Formula, Space group, Case, Functional, Remark, Result
Mo3N4Zr3, "R32, rhombohedral", "Hf_Zr, 1 in 12", HSEsol, -, density of states within about 0.4 eV of the Fermi level 0.363 states/eV per atom
YCo2Si2, I4/mmm, "Fe substituting for Co, 10% Fe", r2SCAN, -, density of states within about 0.4 eV of the Fermi level 0.484 states/eV per atom
SiTe, R-3m, "Al substituting for Si, 1 in 14", optB86b-vdW, -, density of states within about 0.4 eV of the Fermi level 0.116 states/eV per atom
Mo4SSe3Te4, "P1, triclinic", "V_Te (q = 0) (site 2 of 4), 24-atom cell, from the pure elements", vdW-DF3-opt1, doubtful: it includes the strain energy of another functional's geometry, formation energy 2.33 eV
CuIn2Ni2, "P3m1, trigonal", -, PBEsol, without LO-TO splitting, highest zone-center phonon 258 cm-1
Mg4SSe2SnTe2, "Pm, monoclinic", -, r2SCAN, -, mean distance from S to its 6 nearest neighbours 2.786 Å; mean distance from Se to its 6 nearest neighbours 2.810 Å
ordered Ga0.375Al0.625P, "Amm2, orthorhombic", "P_i (q = 0), 32-atom cell, from the pure elements", r2SCAN, -, formation energy 3.73 eV
beta-PbO2, P42/mnm, "C substituting for O, 1 in 16", PBEsol, -, calculated gap between filled and empty levels 0.000 eV
PdF5, C2/c, "neutral F interstitial, 36-atom cell", rVV10, -, density of states within about 0.4 eV of the Fermi level 0.797 states/eV per atom
Ga6NP5, "P3m1, trigonal", "V_P (q = 0) (site 3 of 5), 48-atom cell", r2SCAN+D4, "doubtful: the moment doesn't fit the electron count, so bands are partly filled on this k-mesh", net spin moment of the cell 0.778 μB; largest spin moment on one atom 0.042 μB
AsF5ORb2, "I4mm, tetragonal", "(100) slab, 11.8 Å film", HSE06, -, ionization potential 7.33 eV
trizinc diantimonide (Zn3Sb2), "P-1, triclinic", -, WC, -, density of states within about 0.2 eV of the Fermi level 0.036 states/eV per atom